First-principles data

compound  system  method  remark  calculated energy gap (of a single domain, on the supercell's k-mesh) [eV]  calculated energy gap (with the walls, on the supercell's k-mesh) [eV]  valence-band offset relative to a single domain [eV]  conduction band edge relative to a single domain's [eV]
the 180° domain wall on (110) in polar orthorhombic (Pca21) Hf0.5Zr0.5O2  with the tetragonal pattern reversed and the polar layers shifted by half a cell, cations ordered in planes that alternate along c  r²SCAN+rVV10  not checked against measurements  4.52  4.01  0.26  -0.25